DFT results

RPBE run on ruthenium monosilicide in #221, B–vacancy defect pair (B(i)–V(Ru)) (remark: not checked against measurements) finished: E_f − E_f,min for B sites, Ru-rich limit bounded by zero native defect formation energy = 2.23 eV, E_f − E_f,min for B sites, Si-rich limit bounded by zero native defect formation energy = 0.00 eV, relative formation energy of B (most stable site = 0) at chemical potentials midway between the two limits = 0.99 eV